| Crystal | Space group | Case | observed | Functional | Remark | Result |
|---|---|---|---|---|---|---|
| InN | F-43m | -2% biaxial strain in the (001) plane | unstrained InN (zincblende, F-43m): band gap 0.61 eV (direct) | HSEsol | - | computed VBM–CBM gap 0.5 eV |
| lead niobium titanium oxide Pb2NbTiO6 | #123 | - | - | DFT-PBE | - | ΔHf -2.1 eV atom⁻¹ |
| zirconium tungsten oxide ZrWO5 | #6 | - | - | PET-MAD-S 1.6 (machine-learned potential) | without LO-TO splitting | highest Γ-point phonon frequency 910 cm^-1 |
| magnesium tin antimonide Mg14SnSb | #38 | -2.4% biaxial strain in the (001) plane, other dimensions held | - | DFT-PBEsol | - | density of states N(E) averaged over approximately EF ± 0.4 eV 0.421 states/eV per atom; mean in-plane stress σ∥ (positive = tensile) -2.754 GPa |
| K2NbSbO6 | #225 | - | - | SevenNet-0 (machine-learned potential) | - | K0 152 GPa |
| Bi4AsO4I | #12 | - | - | DFT-PBEsol | - | average volume per atom 20 Å^3/atom |
| Al4P3As | #115 | - | - | mBJ | - | computed VBM–CBM gap 2.2 eV |
| 4H-ZnS | P63mc | +0.75% biaxial strain in the (0001) plane | unstrained ZnS (4H, P63mc): band gap 3.85 eV | PBEsol+U | - | computed VBM–CBM gap 2.3 eV |
| cadmium mercury zinc sulfide CdHgZn2S4 | #156 | +1.2% biaxial strain in the (0001) plane | - | Stillinger-Weber (force field) | without LO-TO splitting | highest Γ-point phonon frequency 445 cm^-1 |
| TlGaSSe | - | ultrathin sheet | - | PBE+D3(BJ) | doubtful | conduction band minimum below the vacuum level 4.7 eV |
| cobalt vanadium oxide CoVO4 | #65 | - | - | MACE-MPA-0 (machine-learned potential) | - | Voigt–Reuss–Hill shear modulus 62.60 GPa; Young's modulus E in the Hill approximation 157.9 GPa; ν_VRH 0.261; longitudinal wave velocity of the polycrystalline aggregate 6.434 km s⁻¹; vt (polycrystal) 3.659 km s⁻¹; Debye temperature ΘD from the average sound velocity 556.7 K |
| Ca2GeO4 | P63mc | - | - | LAK | doubtful: it includes the strain energy of another functional's geometry | ΔHf -2.5 eV atom⁻¹ |